Calculated properties

* bare Cu2O(111) surface, surface Cu atom (bonded to O, and to Cl of the adsorbate; 0.6 Å below the adsorbate-free surface's top heavy atom) beside reacted SiHCl3 (split into Cl2HSi (on Cu and O) and Cl (on Cu)), coverage 0.81 per nm²: PBEsol ΔSCF on r2SCAN+rVV10 geometries (remark: its lab check passed, but had no case like this; another termination may be more stable; the surface is metastable, as it has a lower form; includes a rearrangement of the slab; its calibration, in a metal, may not carry over; other products may be lower; less sure for a transition metal in a compound) core-level Cu 2p3/2 binding energy (from the vacuum level of the adsorbate-free surface, calibrated to one measured line) 937.74 eV
* bare Cu(111), surface Cu atom (bonded to 9 Cu, and to W of the adsorbate; 0.3 Å below the adsorbate-free surface's top heavy atom) beside the adsorbed product of the step WCl5 → WCl4* + Cl*, coverage 1.14 per nm²: RPBE ΔSCF on r2SCAN+rVV10 geometries (remark: its lab check passed, but had no case like this; may be in another magnetic state; the product may have lower forms) core-level Cu 2p3/2 binding energy (from the Fermi level, calibrated to one measured line) 933.04 eV, core-level Cu 2p3/2 binding-energy shift (relative to the substrate's own line) 0.23 eV